First-principles data

We ran r²SCAN+rVV10 on rhombohedral MoCu₂Br₆ (R3̄) and found that its ΔH_f is -0.7 eV per atom.